Simulation summary

* tetragonal CrPbLi₂O₄ in I-42m: GGA-PBEsol lowest optical phonon at the zone centre (negative if imaginary) 87.10 cm⁻¹
* RuPtNi2Ge2 in P4mm: r2SCAN meta-GGA formation energy -0.3 eV per atom
* triclinic Ti₃ZrB₂ in P-1, biaxial ε∥ = +0.75%, (100) plane: r2SCAN meta-GGA density of states within about 0.4 eV of the Fermi level 0.704 states/eV per atom, energy relative to the unstrained cell 1.633 meV/atom, mean in-plane stress, positive in tension 2.435 GPa
* trigonal TiHf₄S₅Se₅ in P3m1, biaxial ε∥ = -1%, (0001) plane: rVV10 volume 23 Å³ per atom
* trigonal Sn₂TiO₆ in P-31c: HSE06 hybrid DFT (remark: doubtful: it includes the strain energy of another functional's geometry) energy relative to the P-31m order with 67% unlike pairs -60.31 meV/atom
* Mo8Ni in I4/mmm: SevenNet-0 (machine-learned potential) formation energy 0.0 eV per atom
* tetragonal K₂TeCl₄I₂ in I4/m: PET-OMat-S (machine-learned potential) lowest optical phonon at the zone centre (negative if imaginary) 12.91 cm⁻¹
* monoclinic Au₂C₂N₂SeS in Pm: HLE16 mean electron effective mass 1.23 electron masses
* cubic Ta₃ZrC₄ in Pm-3m: MS2 formation energy -0.7 eV per atom
* trigonal GaSc₂F₉ in P-3m1, -2.4% uniaxial strain parallel to [0001]: HSE06+BSE binding energy of the lowest direct exciton 2.657 eV, energy of the lowest bright exciton 6.521 eV, refractive index at 589 nm with excitons 1.511
* Sr2LaInTe4 in P2/m: HSE06 hybrid DFT calculated smallest direct gap 1.090 eV
* monoclinic Nb₁₆VTi in C2/m: r2SCAN meta-GGA density of states within about 0.4 eV of the Fermi level 1.409 states/eV per atom
* cubic AuSmO₃ in Pm-3m: TM volume 14 Å³ per atom
* hexagonal MoTiP₂ in P6₃/mmc: PET-OMat-S (machine-learned potential) volume 15 Å³ per atom
* trigonal V₂ErRb₃O₈ in P-3m1, at the lattice parameters of K₃ErV₂O₈: r²SCAN+SOC largest spin moment on one atom 2.863 μB, largest orbital moment on one atom, in size 0.961 μB
* monoclinic Pb₄SrO₅ in C2/m: r2SCAN meta-GGA (remark: doubtful: it includes the strain energy of another functional's geometry) formation energy -1.4 eV per atom